According to PBEsol on r²SCAN geometries, interstitial Mo in amorphous MgAl₂O₄ (charge +2, Fermi level at mid-gap, mean over cells' lowest sites) (remark: not checked against measurements; a learned potential made the glass) has a solution energy relative to bulk Mo of 3.75 eV and an E_sol (ref. free Mo atom) of -3.37 eV. According to optB88-vdW//rev-vdW-DF2, the reaction TaBr* → Ta* + Br* on Si-terminated TaSi2(10-12) precovered with 3.9 Cl per nm² (1.53 nm² cell) (remark: this method puts whole depositions too far uphill; the layer rearranges into a higher form than its reference, and a lower one may exist; an adsorbed state may be short-lived) has an energy change of the surface reaction, each species adsorbed on its own of 1.31 eV. At the DLPNO-CCSD(T)/CBS//B3LYP-D4 plus ωB97M-V/SMD solvation with no outer waters and a literature proton hydration energy level, the aqueous protolytic equilibrium [Co(C₂H₃O₂)(H₂O)₅]²⁺ ⇄ [Co(C₂H₃O₂)(OH)(H₂O)₄]⁺ + H⁺ (ligand, in any protonation state: acetate) (remark: the same calculation in ωB97M-V/SMD missed its lab check; the method's mean absolute error on like measurements is 4.4 log units) shows a pK_a at 25 °C of -2.5. At the HSE06 level, Mg in an interstitial position in rhombohedral dibismuth tritelluride (with the pure elements as reservoirs) (remark: a lower state may be missing; not checked against measurements) shows an E_form (EF at midgap) of -1.11 eV, a most stable charge state with the Fermi level at midgap of 2 e and a formation energy at the VBM for charge state +2 of -1.97 eV. According to HSE06, a regular Si-Si bond with added H and OH near the interface of SiO2 on Si(001) (model 3) (1.6 Å into the Si from interface 1) (remark: one site in one model; one charge is only metastable; a lower structure may be missing; its rebonding leaves an atom further out short of a bond; its depth differs with its charge; this method missed its lab check) has an ε(+1/0) − E_VBM, Si of -0.28 eV. According to r²SCAN+rVV10, a surface Co atom (bonded to 9 Co, and to Zn of the adsorbate; level with the adsorbate-free surface's top heavy atom; one of 3 alike) beside the adsorbed product of the step ZnEt2 → ZnEt* + Et* on bare Co(0001) (coverage 1.19 per nm²) (remark: the product may have lower forms) has a smallest bond length d(Co–Co) of 2.40 angstrom, an upper end of the Co–Co bond-length range of 2.46 angstrom and a cobalt–zinc bond distance to the adsorbate of 2.50 angstrom. At the r²SCAN+rVV10//rev-vdW-DF2 level, CH₂C(CH₂)N* → CH₂CN* + CH₂* on Si/NiSi₂(111) (Si-terminated substrate, 15.6 added Si/nm²) (1.15 nm² cell) (remark: the same calculation in rev-vdW-DF2 missed its lab check on clean surfaces' barriers; the surface itself rearranges; the barrier may be too low, as DFT didn't follow the whole path) shows a transition-state energy relative to that on the clean surface, both referenced to the gas phase of 0.59 eV. According to PBEsol at r²SCAN's lattice, a vacancy of O next to interstitial H in ZrSiO4 in I41/amd (charge -3, C1 symmetry, local vibrational mode: the 2nd highest of 3) has a mode frequency (harmonic) of 1183 cm-1. According to LDA, a bilayer of BiTeCl (Cl-Bi-Te from the bottom) on BiTeCl (Te-Bi-Cl from the bottom) sliding from AbC AcB to AbC BaC stacking (sites lettered from the bottom, anions in capitals) (remark: not checked against measurements) has a 2D elastic stiffness c11 (single layer) of 32.0 N/m and a 2D elastic stiffness c12 (single layer) of 8.3 N/m. According to G0W0@ωB97X-D3(BJ)//ωB97X-D3(BJ), gaseous ZnHBr (name: bromohydridozinc) (remark: not checked against measurements) has a vertical ionization energy from occupied level 2 (counted from the HOMO, degenerate levels as one) of 11.6 eV, a vertical ionization energy from occupied level 3 (counted from the HOMO, degenerate levels as one) of 13.1 eV, a vertical ionization energy from occupied level 4 (counted from the HOMO, degenerate levels as one) of 18.2 eV, a vertical ionization energy from occupied level 5 (counted from the HOMO, degenerate levels as one) of 18.2 eV and a vertical ionization energy from occupied level 6 (counted from the HOMO, degenerate levels as one) of 23.8 eV. According to HSE06, an O atom (bonded to 3 Hf at 2.03 to 2.28 Å; 2.4 Å from the defect's centre; 2.8 Å into the amorphous HfO2 from the interface) at an O vacancy (charge 0; 2.7 Å into the amorphous HfO2 from the interface) in a stack of HfO₂/Si(001) interface (remark: one small model of the interface) has a ground-state IAO charge of O of -0.78 e. According to HSE06, the complex formed by vanadium incorporated on the Si sublattice and a Si-on-C antisite defect in 4H-carborundum (4H polytype, charge -1, spin 1, on the quasi-cubic site of C and the quasi-cubic site of Si, about C3v symmetry, nucleus: Si with 3 C at 1.88 to 1.89 Å and 1 Si at 2.17 Å, 3.78 Å from the atom with the most spin, mean of 3 alike) has an atomic spin population (Voronoi partitioning) of 0.008 electrons, an integrated s spin density inside the atomic PAW sphere of 0.002 electrons and a spin-up minus spin-down p occupation in the atom's PAW sphere of 0.004 electrons.